DFT results

r2SCAN+U gives kagome-staircase Ni3V2O8 a shear modulus of 71 GPa and a Young's modulus of 182 GPa.
r²SCAN predicts that La2Si2O [Pmmn] has a shear modulus of 37 GPa and a Young's modulus of 93 GPa.
GGA-PBEsol gives Mo2Si3 [I4/mmm, No. 139] a shear modulus of 85 GPa and a Young's modulus of 226 GPa.
r²SCAN predicts that TiNi8Ga3 [Pm, No. 6] has a shear modulus of 71 GPa and a Young's modulus of 189 GPa.
r²SCAN gives Pd8Ge [Cmmm, No. 65] a shear modulus of 52 GPa and a Young's modulus of 142 GPa.
r²SCAN predicts that MgGeN2 [I-42d, No. 122] has a shear modulus of 87 GPa and a Young's modulus of 222 GPa.
r²SCAN predicts that Mg3AuGa3 [C2/m, No. 12] has a shear modulus of 22 GPa and a Young's modulus of 58 GPa.
r2SCAN+rVV10 predicts that Mg2AlVN4 [I-4, No. 82] has a shear modulus of 80 GPa and a Young's modulus of 205 GPa.